Simulation summary

PET-OMat-S (machine-learned potential) predicts that Ti4VSe8 in C2/m, monoclinic has an energy of formation of -1.09 eV/atom.
HSE06 hybrid DFT predicts that SrHfTeO6 in P312, trigonal has a mean electron mass of 0.52 m_e.
r2SCAN meta-GGA gives MgPt2Si2 in Cmcm, orthorhombic a density of 9.521 g/cm³, a mean distance to the nearest neighbour of 2.509 Å, a lattice constant a of 6.861 Å, a lattice constant b of 5.454 Å, a lattice constant c of 8.775 Å and a mean distance from the Pt site to its 4 nearest neighbours of 2.444 Å.
r2SCAN meta-GGA gives IrCo3 in Imm2, orthorhombic an energy of formation of 0.00 eV/atom.
SevenNet-0 (machine-learned potential) predicts that ordered ZnSe0.375Te0.625 in P3m1, trigonal has a volume of 27.3 Å³/atom.
r2SCAN meta-GGA gives Ru2Ta2C3 in C2/m an energy of formation of -0.18 eV/atom.
MS-PBEl predicts that SrCu4P3 in P4/mmm has a density of states within about 0.2 eV of the Fermi level of 0.286 states/eV per atom.
HSE06 hybrid DFT predicts that Zr3Ta3Ir2 in Pmm2, orthorhombic has an energy of formation of -0.50 eV/atom.
PBEsol+SOC gives H4MnNBr3 in P6_3, hexagonal (remark: not the ground state) a net moment of 0.56 μB/atom.
DD-r2SCANH gives Na2ZnMnCl6 in R3, rhombohedral a theoretical band gap of 5.65 eV.
r2SCAN meta-GGA gives Mg2PN3 in Cmc2_1, orthorhombic (uniaxially strained by +1.5% along [001]) a median energy of the optical transitions of 9.871 eV, an energy relative to the unstrained cell of 1.034 meV/atom and a uniaxial stress, positive in tension of 2.257 GPa.
MACE-MPA-0 (machine-learned potential) gives Zn2SiAs3 in Cm, monoclinic a shear modulus (Hill average) of 18.20 GPa, a Young's modulus (Hill average) of 49.01 GPa, a Poisson's ratio (Hill average) of 0.346, a longitudinal speed of sound in a polycrystal of 4.071 km/s, a transverse speed of sound in a polycrystal of 1.975 km/s and an elastic Debye temperature of 233.2 K.
r2SCAN meta-GGA predicts that Tl2SeCl4Br2 in I4/mmm, tetragonal ((001) in-plane biaxial strain of -1.5%) (remark: doubtful) has a hole mass (harmonic mean over directions) of 2.268 m_e.
DFT-LDA gives Hg2Mg2S3Te in Cm (remark: doubtful: it includes the strain energy of another functional's geometry) an energy of formation of -0.78 eV/atom.
HSEsol predicts that rock-salt CdSe (+5.4% [110]/[001] shear strain) has an energy relative to the unstrained cell of 6.516 meV/atom and a shear stress of 1.729 GPa.
HSE06 hybrid DFT predicts that Mg3CdZn2Se6 in Cm, monoclinic has a density of 4.262 g/cm³, a mean distance to the nearest neighbour of 2.520 Å, a lattice constant a of 15.40 Å, a lattice constant b of 4.166 Å, a lattice constant c of 9.942 Å and a β of the conventional cell of 105.3 °.
HSE06 hybrid DFT predicts that Zn3CrO6 in R3, rhombohedral has a theoretical band gap of 1.55 eV.
PET-OMat-S (machine-learned potential) predicts that CaLa2RhO6 in R-3, rhombohedral has a volume of 14.0 Å³/atom.
vdW-DF gives Pd4Ag5 in C2/m, monoclinic an energy of formation of -0.06 eV/atom.
GGA-PBEsol predicts that CsCdGaP2 in C2/m (remark: doubtful) has a hole mass (harmonic mean over directions) of 0.816 m_e.
r2SCAN+SOC predicts that SmSF in P4/nmm (at 16 GPa) has a density of states within about 0.2 eV of the Fermi level of 0.830 states/eV per atom, a largest spin moment on one atom of 4.901 μB and a largest orbital moment on one atom, in size of 0.467 μB.
GGA-PBEsol gives ZrWCoSi2 in I-4m2, tetragonal (+3% (001) biaxial strain, out-of-plane dimension fixed) a net moment of 0.22 μB/atom.
r2SCAN meta-GGA gives CdGaAsSe in R3m, rhombohedral an energy of formation of -0.56 eV/atom.
HSE06 hybrid DFT predicts that BaEuCu2Se2F2 in P4mm, tetragonal (remark: doubtful: it includes the strain energy of another functional's geometry) has an energy of formation of -2.20 eV/atom.